Computed values

vanadium molybdenum sulfide VMo2S4 (space group C2/m), +2.4% uniaxial strain along [001] by DFT (PBEsol) -> maximum distance from S to its first-shell neighbors 2.578 angstrom, average transverse strain -0.656 %
Au3TeO3F3 (space group R3) by DFT (PBEsol) -> wavenumber of the lowest-lying optical phonon at the Brillouin zone centre (negative if imaginary) -121.0 cm^-1